According to PBEsol, Ru₄NiGe₅ [C2/m] has an average of the 14 shortest interatomic distances from the Ge site of 2.763 Å. At the r2SCAN level, ordered Fe₅Sn₀.₅Ge₀.₅ [C2/m] shows an average of the 14 shortest interatomic distances from the Ge site of 2.697 Å.